a-HfO2 (F coverage: 6.7 nm⁻²), tricarbonyl(trimethylenemethane)ruthenium adsorbed on a full inhibitor layer of aniline (bound by aniline → aniline*; 3.3 per nm²), A = 1.19 nm² per cell
functional: ωB97M-V//r2SCAN+rVV10
remark: not checked against measurements; one patch of a glass that a learned potential made; the slab has a lower form
adsorption energy of the intact molecule, negative when bound: -0.69 eV

Cu (100), bare, reaction [C6H6N]* + Hf(NMe2)4 → NMe2* + [C6H6N]Hf(NMe2)3 (Hf(NMe2)4 = tetrakis(dimethylamido)hafnium) at a full inhibitor layer of aniline (bound by aniline → C6H6N* + ½ H2; 3.9 per nm²), A = 1.01 nm² per cell
functional: optB88-vdW//r2SCAN+rVV10
remark: not checked against measurements; a surface atom is drawn up, over an unknown barrier
reaction energy to the adsorbed products, relative to the separated reactants: 0.59 eV

bare TiN(100) surface, reaction [C2H5S2]* + Ru(tmm)(CO)3 → [C2H5S2]Ru(tmm)(CO)2* + CO (Ru(tmm)(CO)3 = tricarbonyl(trimethylenemethane)ruthenium) at a full inhibitor layer of 1,2-ethanedithiol (bound by ethanedithiol → C2H5S2* + ½ H2; 3.4 per nm²), A = 1.78 nm² per cell
functional: optB88-vdW//r2SCAN+rVV10
remark: not checked against measurements; the reference layer relaxed to a lower form
reaction energy to the adsorbed products, relative to the separated reactants: 0.35 eV
overall energy change of reaction from isolated reactants to isolated products: 0.48 eV

Ru (0001), bare, reaction [C6H5N]H* + Rh(acac)3 → [C6H5N]Rh(acac)2* + Hacac (Rh(acac)3 = tris(acetylacetonato)rhodium) at a full inhibitor layer of aniline (bound by aniline → C6H6N* + ½ H2; 1.9 per nm²), A = 1.57 nm² per cell
functional: r2SCAN+rVV10
remark: not checked against measurements; the top may be a constrained point on the way into the layer
ΔE‡ relative to the separated reactants: 0.49 eV
activation barrier relative to the adsorbed state: 1.51 eV

OH-terminated hexagonal La2O3(0001) at a coverage of 10.0 OH nm⁻², reaction [C6H6N]* + HfCl4 → Cl* + [C6H6N]HfCl3 at a full inhibitor layer of aniline (bound by aniline + OH* → C6H6N* + H2O; 3.3 per nm²), A = 1.20 nm² per cell
functional: HSE06-D3(BJ)//r2SCAN+rVV10
remark: not checked against measurements; other bonds change too; the slab has a lower form; the surface has many forms, and lower ones may exist
overall energy change of reaction from isolated reactants to isolated products: 0.24 eV

a-Al2O3 (F coverage: 7.2 nm⁻²), tetrakis(tert-butoxo)hafnium adsorbed, 2.22 nm² slab cell, gas phase at 10 Pa
functional: transition-state theory on r2SCAN+rVV10
remark: not checked against measurements; includes a rearrangement of the surface; one patch of a glass that a learned potential made; the slab has a lower form
log10 θeq of the intact molecule at 250 °C, neglecting reactions: 0.0

Pt (111), bare, reaction [C2H3O2]* + Hf(NMe2)4 → NMe2* + [C2H3O2]Hf(NMe2)3* (Hf(NMe2)4 = tetrakis(dimethylamido)hafnium) at a full inhibitor layer of acetic acid (bound by AcOH → C2H3O2* + ½ H2; 7.2 per nm²), 1.67 nm² slab cell, gas phase at 10 Pa
functional: transition-state theory on optB88-vdW//r2SCAN+rVV10
remark: not checked against measurements; a structure isn't fully relaxed; from a constrained structure, not a true saddle; with estimated vibrations
common logarithm of the forward reaction rate coefficient (per second, from the adsorbed state) at 250 °C: -21.3

a-SiO2 with an OH site density of 4.1 sites/nm², reaction O-H* + Co(iPr-amd)2 → O-Co(iPr-amd)* + HiPr-amd (Co(iPr-amd)2 = bis(N,N'-diisopropylacetamidinato)cobalt) at a full inhibitor layer of (dimethylamino)trimethylsilane (bound by SiMe3(NMe2) + H* → SiC3H9* + C2H7N; 2.8 per nm²), A = 1.45 nm² per cell
functional: r2SCAN+rVV10
remark: not checked against measurements; one patch of a glass that a learned potential made; the slab has a lower form
overall energy change of reaction from isolated reactants to isolated products: 0.78 eV